- Ga1 N1, Mn–Mg defect pair (Mn(Ga)–Mg(Ga)), charge -1, spin 2, about Cs symmetry, nucleus: Ga with 4 N at 1.92 to 1.95 Å, 3.21 Å from the atom with the most spin, mean of 2 alike: DFT-HSE06 (remark: the isotropic part lacks core polarization) isotropic ⁶⁹Ga hyperfine coupling a 13.0 MHz, axial ⁶⁹Ga hyperfine coupling b (A∥ = a + 2b) 0.91 MHz
- beta-Ga2O3, Li–Ca defect pair (Li(Ga)–Ca(Ga)), charge -2, spin 1/2, on the Ga site with 4 O at a mean 1.84 Å and the Ga site with 6 O at a mean 2.00 Å, about C1 symmetry, nucleus: Ga with 4 O at 1.78 to 1.89 Å, 3.01 Å from the atom with the most spin: r2SCAN on HSE06 geometries (remark: the isotropic part lacks core polarization; in a test radical the isotropic part was over 25% off the all-electron value) isotropic ⁶⁹Ga hyperfine coupling a -15.0 MHz, axial ⁶⁹Ga hyperfine coupling b (A∥ = a + 2b) 0.59 MHz